First-principles data

Compound & Symmetry & Theory & Result \\
\hline
LaCo2As3 & Cmcm & r²SCAN+rVV10 & mass density 7.60 g/cc; energy above the convex hull of competing phases 159 meV per atom; energy of cohesion 4.50 eV/atom; DOS(E_F) 0.42 per eV per atom \\
tetragonal intermetallic NiBe2 & P4/mmm, No. 123 & DFT-r2SCAN & mass density 5.03 g/cc; energy of cohesion 4.39 eV/atom; DOS(E_F) 0.238 per eV per atom \\
orthorhombic copper mercury ruthenium selenide Cu2HgRuSe4 & Pca2_1, No. 29 & r²SCAN+rVV10 & mass density 8.10 g/cc; energy above the convex hull of competing phases 56 meV per atom; energy of cohesion 3.58 eV/atom; DOS(E_F) 0.43 per eV per atom \\
AlHfVO6 & P21/c & DFT-r2SCAN & mass density 6.34 g/cc; energy above the convex hull of competing phases 75 meV per atom; energy of cohesion 6.62 eV/atom \\
tetragonal aluminum vanadium oxide AlV2O4 & I4_1md, No. 109 & r²SCAN+U & mass density 4.54 g/cc; energy above the convex hull of competing phases -49 meV per atom \\
hexagonal ScBrCl & P6_3mc, No. 186 & r²SCAN+rVV10 & mass density 3.69 g/cc; energy above the convex hull of competing phases 8 meV per atom; energy of cohesion 4.36 eV/atom \\
triclinic niobium germanide NbGe5 & P1, No. 1 & DFT-r2SCAN & mass density 6.41 g/cc; energy above the convex hull of competing phases 324 meV per atom; energy of cohesion 4.15 eV/atom; DOS(E_F) 0.40 per eV per atom \\
tetragonal intermetallic NbPdZn2 & P4/mmm, No. 123 & DFT-r2SCAN & mass density 9.19 g/cc; energy above the convex hull of competing phases 42 meV per atom; energy of cohesion 3.72 eV/atom; DOS(E_F) 0.32 per eV per atom \\